DFT results

| formula | symmetry | system | method | remark | result |
|---|---|---|---|---|---|
| MoLaB4 | Pbam | - | HSE06 | - | computed Eg^dir 0.57 eV |
| Fe2PdAl2B2 | Cmmm | - | r²SCAN | - | mean atomic volume 10.6 A^3/atom |
| V2Si4O13 | C2 | - | r²SCAN+U | - | magnetic moment 0.00 μ_B/atom |
| NiCu4Zn | P-6 | (0001) surface | r²SCAN | on the NiCuZn side of (0001), with the saddle 0.29 eV below the gas | activation barrier Ea for dissociative adsorption of H2(g) calculated with the r2SCAN functional 0 eV |
| V2Zn3O8 | P4332 | - | r²SCAN+U | - | ⟨γ⟩_Wulff 0.80 J/m²; Wulff shape flatness 1; elongation ratio of the Wulff shape 1; Wulff crystal sphericity 0.96; ΔEf (5 nm particle) -2.002 eV atom⁻¹ |
| (10-12) ScBC surface | P63/mmc | - | r²SCAN | - | workfunction 3.60 eV |
| orthorhombic TiSm2O5 | - | - | HSE06 | - | static dielectric constant 15.1 |
| Mg2Hf3Zr2O12 | P-1 | - | HSE06 | - | computed energy gap 5.93 eV |
| Nb2Ge | Pnma | - | r²SCAN | - | mean atomic volume 17.1 A^3/atom |
| WCa2TeO8 | I-4 | - | r²SCAN | - | mean atomic volume 13.1 A^3/atom |
| Al5Co2Li4 | Cmcm | - | r²SCAN | the magnetic order is undecided | magnetic moment 0.00 μ_B/atom |
| MgK2Se2 | Ibam | - | the study of doping limits (r²SCAN+rVV10, against HSE06's band edges) | - | p-type doping limit relative to the valence band maximum 0.11 eV; n-type doping limit (E_CBM − EF) -0.14 eV; higher of the two doping limits, each measured into the gap from its band edge 0.11 eV |
| (134) Al13Zr5Ge2 surface | I-4 | - | r²SCAN | - | γ_surf 1.27 J/m² |
| betaII-VLi3O4 | - | ion: H, by: interstitial, directions: 3 | a search for hops corrected in HSE06 (with a learned potential, which alone relaxed some or all structures) | - | HSE06 3D percolation barrier for interstitial H migration 0.39 eV |
| PtPdOs3Ru5 | Pm | - | HSE06+D3 | - | mass density 17.17 g/cm³; signed distance to the hull of all other phases (positive above) 24 meV/atom |
| Ti3VC3N | Pm-3m | - | r²SCAN | - | mean atomic volume 9.6 A^3/atom |
| Na9Ir8O24 | P-1 | - | r²SCAN | the magnetic order is undecided | maximum local moment m_max 0.53 μB; volume magnetization μ0M 0.12 T; magnitude of the spin polarization at the Fermi level 57 % |
| Li8Zr4AsN7 | P3m1 | - | r²SCAN | - | mean atomic volume 11.3 A^3/atom |
| Cu8Si | I4/mmm | - | r²SCAN | - | formation energy -0.03 eV atom⁻¹ |
| Nb5Co | Cmmm | (101) surface, no spin | r²SCAN | - | workfunction 3.76 eV |
| VZr6Br11 | P-1 | - | HSE06 | - | computed Eg^dir 1.39 eV |
| CuAu2Zn | Fm-3m | - | r²SCAN | - | B0 148 GPa |
| tetragonal MoO2 | - | - | r²SCAN+U | - | shear modulus μ 99 GPa; Young's modulus E 263 GPa |
| ZrSiSe | Pnma | - | r²SCAN+rVV10 | - | shear modulus μ 80 GPa; Young's modulus E 194 GPa |